Q: What does LAK on r2SCAN geometries give for Ta-doped β-Ga2O3 (C2/m, 2.5% of Ga sites substituted, 9.5×10²⁰ cm⁻³) (neutral dopant in a periodic supercell, site coordinated by 6 O, undoped r2SCAN lattice parameters, Cs site symmetry, without SOC) (remark: the same calculation in HSE06 missed its lab check)?
A: The Fermi energy referenced to the VBM is 4.328 eV, the energy upshift ΔE of the fundamental absorption edge is 1.085 eV, the optical effective mass of the conduction electrons is 0.436 m₀ and the intraband plasma frequency is 1.73 eV.

Task: estimate the TASK on r2SCAN geometries result for ZnO (P63mc) with P on 1.39% of the Zn sites (5.9×10²⁰ cm⁻³) (periodic array of neutral dopants, at the undoped r2SCAN lattice, site symmetry 3m, no spin-orbit coupling) (remark: the same calculation in HSE06 missed its lab check; the Fermi level is uncertain).
Answer: Fermi energy referenced to the VBM 3.306 eV and energy upshift ΔE of the fundamental absorption edge 1.424 eV